RPBE on r²SCAN+rVV10 geometries run on a shorted capacitor of polar (Pca21) Hf0.5Zr0.5O2 (001) between Ti-ended TiN(111) electrodes, 8 cation planes thick, ordered alloy, rock-salt TiN strained to fit the film, abrupt single-domain model, polarization counted from cubic fluorite, with V in place of all the outermost cations and 1/2 O added for each outermost cation at its top interface, polarized away from the top interface (remark: not checked against measurements; some inner layers became distorted; sensitive to spin; the reference film became distorted at an interface) finished: change in electron barrier height at the top interface relative to the stoichiometric interface = 1.15 eV
RPBE on r²SCAN+rVV10 geometries run on polar orthorhombic Hf0.5Zr0.5O2(111) thin film (space group Pca2_1) with platinum (111) top and bottom electrodes shorted together, 6 cation planes thick, ordered alloy, fcc Pt strained to fit the film, abrupt single-domain model, polarization counted from cubic fluorite, with 1/2 H added for each outermost cation at its top interface, polarized away from the top interface (remark: not checked against measurements; an electrode reconstructed in the reference capacitor) finished: change in electron barrier height at the top interface relative to the stoichiometric interface = -0.29 eV